With PBEsol+D3, we obtain for an anticotunnite Li₂O(010) slab (6.2 Å thick) (remark: doubtful: it includes the strain energy of another functional's geometry) a specific surface energy of 1.37 J/m². Calculations on tetragonal Sn₃La₆O₂ (I4/mmm, tetragonal) with r2SCAN yield a DOS within ~0.4 eV of EF of 0.491 states/eV per atom. With r2SCAN, we obtain for tetragonal CuPt₄Ni₄ (I4/mmm, tetragonal) an average volume per atom of 13.1 A^3/atom. With r²SCAN+D3(BJ), we obtain for rhombohedral Sb₂Se₂Te (R-3m, rhombohedral) a lattice parameter along the a axis of 4.114 Å and a lattice parameter c of 29.47 Å. When Sb2Se2Te (R-3m) is measured, a = 4.115 Å (tetradymite type). Calculations on an orthorhombic CaBaSi(010) slab (Pnma, orthorhombic) (5.0 Å thick) with r²SCAN+D3(BJ)-ATM yield an electron work function of 1.96 eV. With SevenNet-l3i5+D3(BJ) (machine-learned potential), we obtain for monoclinic CaSb₂F₁₂ (C2, monoclinic) (remark: without LO-TO splitting) a highest phonon wavenumber at q = 0 (without LO–TO splitting) of 685 cm⁻¹. With PBEsol, we obtain for palmierite-type Nb₂Ba₃O₈ a calculated largest gap near EF of 4.553 eV and a calculated E_LUMO − E_HOMO of 4.553 eV. Calculations on Ge substituting for Ga in Zn2Ga (I4/mmm) (1 in 9) with r2SCAN (remark: doubtful: the cells may differ in a second way, such as a distortion that only some of them made, so their differences needn't come from the stated change) yield a DOS within ~0.4 eV of EF of 0.236 states/eV per atom. Calculations on a neutral strontium vacancy (VSr) in tetragonal Al₂SrTe₄ (I422, tetragonal) (supercell of 28 atoms) with r2SCAN yield an average outward displacement of the defect's nearest neighbors of -0.008 Å and a maximum change in position of a host atom of 0.099 Å. With r2SCAN, we obtain for a germanium atom occupying a silicon lattice site (GeSi) in tetragonal Pd₂ZrSi₂ (I4/mmm, tetragonal) (sublattice concentration 1/10) an energy of substitution of 0.55 eV. Calculations on an orthorhombic Ge₂Si₂C(100) slab (Imm2, orthorhombic) (7.1 Å thick) with PBEsol yield a specific surface energy of 1.15 J/m². Calculations on hexagonal NiCo (P-6m2, hexagonal) with EAM (force field) yield an average volume per atom of 11.0 A^3/atom. With LDA, we obtain for a silicon atom occupying a nitrogen lattice site (SiN) (site 1 of 3) in monoclinic CrBa₅N₅ (C2/m, monoclinic) (sublattice concentration 1/20) (remark: doubtful: it includes the strain energy of another functional's geometry) an energy of substitution of 2.81 eV. With r²SCAN+SOC, we obtain for Ta5V2C7 (R-3m) a DOS within ~0.4 eV of EF of 0.368 states/eV per atom. Calculations on rhombohedral MnY₂Se₃S (R-3m, rhombohedral) with r2SCAN yield a largest on-site spin moment of 4.383 μ_B. Calculations on AgInBi (Immm) with r2SCAN yield a DOS within ~0.2 eV of EF of 0.406 states/eV per atom.